1. Sc$_4$C$_2$SbTe (space group P$\bar{6}$m2, #187), neutral Te vacancy, 32-atom supercell: HSE06 hybrid DFT N(E) within ~0.4 eV of E$_F$ 0.307 states/eV per atom
2. CoRuLaB$_2$ (space group I$\bar{4}$m2, #119), neutral La vacancy, 25-atom supercell: DFT (PBEsol) N(E) within ~0.4 eV of E$_F$ 0.517 states/eV per atom